[DD-PBE0 on HSE06 geometries] monoclinic ZrO2 (space group P21/c), Ga on Zr's site, charge +1, spin 1, about C1 symmetry, nucleus: O with 3 Zr at 2.03 to 2.18 Å, 2.89 Å from the atom with the most spin (remark: a lower, rearranged state exists): isotropic ¹⁷O hyperfine coupling a = -2.21 MHz, axial ¹⁷O hyperfine coupling b (A∥ = a + 2b) = -2.58 MHz, quadrupole coupling eQVzz/h of ¹⁷O = -0.99 MHz, net spin on the atom (in its Voronoi cell) = 0.028 electrons
[HSE06] tetragonal strontium titanate, Tc incorporated on the Ti sublattice, charge +2, spin 1/2, about C1 symmetry, nucleus: O with 1 Ti at 1.96 Å, 1 Tc at 1.98 Å and 2 Sr at 2.73 to 2.75 Å, 1.98 Å from the atom with the most spin (remark: some of the distortion may be the host's own): isotropic ¹⁷O hyperfine coupling a = -1.65 MHz, axial ¹⁷O hyperfine coupling b (A∥ = a + 2b) = -7.96 MHz, quadrupole coupling eQVzz/h of ¹⁷O = -3.08 MHz, field-gradient asymmetry η = 0.17, net spin on the atom (in its Voronoi cell) = 0.052 electrons, net p spin on the atom (in its PAW sphere) = 0.033 electrons